At the r2SCAN level, the Ni<sub>Si</sub> defect (site 2 of 2) in 4H-SiC (1/16 substitution) (remark: doubtful: the moment doesn't fit the electron count, so bands are partly filled on this k-mesh) shows a total magnetic moment per cell of 1.624 μ_B and a maximum spin magnetic moment on a single atom of 0.914 μ_B.

At the LDA level, the Nb<sub>Si</sub> defect in β-Si<sub>3</sub>N<sub>4</sub> (1/18 substitution) shows a total magnetic moment per cell of 1 μ_B and a maximum spin magnetic moment on a single atom of 0.604 μ_B.

According to PBEsol, the Cr<sub>Au</sub> defect in L10 AuCu (No. 123) (1/16 substitution) (remark: doubtful) has a total magnetic moment per cell of 3.966 μ_B.

At the HSE06 level, Cd substituting for Mn in MnAuSe4 (P2/m) (12.5% Cd) shows a total magnetic moment per cell of 25.44 μ_B and a maximum spin magnetic moment on a single atom of 3.794 μ_B.